Simulation summary

Formula & Space group & Method & Remark & Result & experiment \\
\hline
CdZn4Se5 & I-4m2 & Boltzmann equation in r²SCAN & - & coherence fraction κC/(κP + κC) at 300 K from r2SCAN BTE calculations 1.82 %; κL,max/κL,min at 300 K (r2SCAN, BTE) 1.62; lowest principal lattice thermal conductivity at 300 K from the phonon Boltzmann equation with r2SCAN force constants 5.32 W/(m·K); mean relative spectral width of the phonon modes at 300 K from Boltzmann transport theory at the r²SCAN level 1.32 %; BTE-calculated mean phonon thermal conductivity κph at 300 K using the r²SCAN functional 7.51 W/(m·K) & - \\
PbTi3O7 & P21/m & Boltzmann equation in r²SCAN & - & coherence fraction κC/(κP + κC) at 300 K from r2SCAN BTE calculations 28.44 %; κL,max/κL,min at 300 K (r2SCAN, BTE) 2.31; lowest principal lattice thermal conductivity at 300 K from the phonon Boltzmann equation with r2SCAN force constants 1.80 W/(m·K); r2SCAN average phonon linewidth-to-frequency ratio at 300 K 4.1 %; κl,avg at T = 300 K (r²SCAN) 2.81 W/(m·K) & - \\
chalcopyrite ZnSiAs₂ & - & Boltzmann equation in r²SCAN & - & coherence fraction κC/(κP + κC) at 300 K from r2SCAN BTE calculations 0.71 %; κL,max/κL,min at 300 K (r2SCAN, BTE) 1.09; lowest principal lattice thermal conductivity at 300 K from the phonon Boltzmann equation with r2SCAN force constants 20.84 W/(m·K); mean relative spectral width of the phonon modes at 300 K from Boltzmann transport theory at the r²SCAN level 0.46 %; BTE-calculated mean phonon thermal conductivity κph at 300 K using the r²SCAN functional 22.06 W/(m·K) & thermal conductivity 14 W/(m K) (298 K) \\
Sn₂O₃ & R3̄ & Boltzmann equation in r²SCAN+rVV10 & relaxed again to a c axis 11% shorter than its try's & coherence fraction κC/(κP + κC) at 300 K from r2SCAN BTE calculations 1.00 %; mean relative spectral width of the phonon modes at 300 K from Boltzmann transport theory at the r²SCAN level 1.10 % & - \\
MgIn₂Te₄ & I4̄ & Boltzmann equation in r²SCAN & - & coherence fraction κC/(κP + κC) at 300 K from r2SCAN BTE calculations 1.17 %; κL,max/κL,min at 300 K (r2SCAN, BTE) 1.31; lowest principal lattice thermal conductivity at 300 K from the phonon Boltzmann equation with r2SCAN force constants 2.75 W/(m·K); mean relative spectral width of the phonon modes at 300 K from Boltzmann transport theory at the r²SCAN level 1.03 %; BTE-calculated mean phonon thermal conductivity κph at 300 K using the r²SCAN functional 3.04 W/(m·K); direction-averaged κL (r2SCAN, 300 K, 20 nm grains) 0.876 W/(m·K) & - \\
GeAsSe & Pnna & Boltzmann equation in r²SCAN+rVV10 & - & coherence fraction κC/(κP + κC) at 300 K from r2SCAN BTE calculations 3.00 %; κL,max/κL,min at 300 K (r2SCAN, BTE) 6.57; lowest principal lattice thermal conductivity at 300 K from the phonon Boltzmann equation with r2SCAN force constants 0.80 W/(m·K); mean relative spectral width of the phonon modes at 300 K from Boltzmann transport theory at the r²SCAN level 0.80 %; BTE-calculated mean phonon thermal conductivity κph at 300 K using the r²SCAN functional 3.62 W/(m·K) & - \\
CuAlSnS₄ & Imma & Boltzmann equation in r²SCAN & - & coherence fraction κC/(κP + κC) at 300 K from r2SCAN BTE calculations 4.18 %; κL,max/κL,min at 300 K (r2SCAN, BTE) 1.11; lowest principal lattice thermal conductivity at 300 K from the phonon Boltzmann equation with r2SCAN force constants 5.92 W/(m·K); mean relative spectral width of the phonon modes at 300 K from Boltzmann transport theory at the r²SCAN level 2.44 %; BTE-calculated mean phonon thermal conductivity κph at 300 K using the r²SCAN functional 6.26 W/(m·K) & - \\
Bi₂OS₂ & P4/nmm & Boltzmann equation in r²SCAN+rVV10 & - & coherence fraction κC/(κP + κC) at 300 K from r2SCAN BTE calculations 9.00 %; κL,max/κL,min at 300 K (r2SCAN, BTE) 4.16; lowest principal lattice thermal conductivity at 300 K from the phonon Boltzmann equation with r2SCAN force constants 0.94 W/(m·K); mean relative spectral width of the phonon modes at 300 K from Boltzmann transport theory at the r²SCAN level 5.00 %; BTE-calculated mean phonon thermal conductivity κph at 300 K using the r²SCAN functional 2.91 W/(m·K) & - \\